DFT results

Crystal & System & Method & Remark & Result \\
\hline
InGaZnO4 in non-crystalline form & reaction Ga-O + HBr → Ga-Br + H-O of one molecule with one Ga-O bond, at one 1.89 Å bond picked as typical, with the attacked Ga bonded to 5 O, and the leaving O to 2 Ga, 1 Zn and 1 In at angles of 97°, 99° and 136° to the bond, before the molecule comes & r²SCAN+rVV10 & a learned potential made the glass & Bader charge on the attacked Ga atom 1.92 e; partial charge (Bader) on the leaving O -1.32 e \\
Ga2O3 in non-crystalline form & reaction Ga-O + H2S → Ga-SH + H-O of one molecule with one Ga-O bond, at one 1.85 Å bond picked as typical, with the attacked Ga bonded to 5 O, and the leaving O to 2 Ga at an angle of 126° to the bond, with the molecule beside it, before it reacts & r²SCAN+rVV10 & a learned potential made the glass; other bonds change too & Bader charge on the attacked Ga atom 1.94 e; partial charge (Bader) on the leaving O -1.25 e; AIM charge on the sulfur atom from the reactant molecule -0.10 e; atoms-in-molecules (AIM) net charge of the transferred hydrogen 0.10 e \\